compound  system  method  remark  longitudinal surface stress along the 7.26 Å edge of the surface cell (negative if compressive) [N/m]  surface stress component perpendicular to the 7.26 Å axis (positive in tension) [N/m]  unsigned shear surface stress along the cell's 7.26 Å side [N/m]
a free-standing (111) film of 5 cation layers cut from monoclinic (P21/c) HfO2  with 5 H2O taken up on each face per 49 Å² cell  r2SCAN+rVV10  not checked against measurements  0.07  -0.95  0.71